crystal, system, method, remark, result
bare Co(0001), "ordered monolayer of the phosphonic acid C12H24F3O3P (R-PO(OH)2 → RPO3H* + ½ H2, R = 12,12,12-trifluorododecyl)", BEEF-vdW on rev-vdW-DF2 geometries, "not checked against measurements; a small difference, which magnifies errors", energy change per molecule added on taking the packing density from 3.17 to 3.81 per nm² (negative if energy is released) -1.6 eV; energy change per molecule added on taking the packing density from 3.81 to 4.76 per nm² (negative if energy is released) -2.2 eV
gallium antimonide (GaSb), "Be_Ga, at the chemical-potential limit giving the lowest formation energy, Δμ(Be) = 0 eV, Δμ(Ga) = -0.42 eV (elemental references)", r2SCAN+rVV10 with HSE06 band edges, an unsure finite-size correction; not checked against measurements, defect formation energy at the valence band maximum (q = -1) 0.40 eV; formation energy (EF = Eg/2) -0.04 eV
Mg at the Σ13 (510)[001] symmetric tilt grain boundary in fcc Al, "substituting on the most open Al site, one solute atom per 1.22 nm²", DFT-r2SCAN, this method missed its lab check, energy of the segregated solute minus that of the solute on a substitutional site in bulk Al -0.62 eV
"HF/H3PO4-mediated aqueous cleavage of the B-O bond, borosilicate glass cluster model B(OH)F-OSi(OH)3", "with 3 extra water molecules treated explicitly, 1 mol L⁻¹ preassembled etchant, via an associative pathway", PBE0-D3(BJ)/SMD//B3LYP-D4, "this method missed its lab check; rough, as its top isn't a saddle", Gibbs energy of activation at 25 °C taken as the largest increase from the reactants or any preceding minimum 48.5 kJ/mol; log10 of the reaction rate per bond in 1/s from the Eyring equation at 25 °C with the preassociated etchant complex at 1 M 4.3